First-principles data

AlSb (F-43m), Mg on Al's site at the Al core of the 30° Shockley partial, Burgers vector 1/6⟨112⟩, line along ⟨110⟩, glide plane (111), core structure: glide set, with its core atoms paired along the line, one defect per 17.5 Å of line
functional: r2SCAN
distance from Mg to its nearest atom (at the core, charge -1): 2.79 Å
Löwdin charge of Mg (at the core, charge -1): 1.36 e
distance of its best site from the core's centre (charge -1): 3.8 Å
excess Voronoi volume of its best site in the clean core (charge -1): 4.5 %

cubic silicon (Si) (Fd-3m, #227), Mg interstitial at the perfect screw dislocation, Burgers vector 1/2⟨110⟩, line along ⟨110⟩, core structure: glide set, reconstructed with a double period, one defect per 15.4 Å of line
functional: r2SCAN
remark: an electronic state is unsure
distance from Mg to its nearest atom (in the bulk, charge +2): 2.50 Å
Löwdin charge of Mg (in the bulk, charge +2): 1.61 e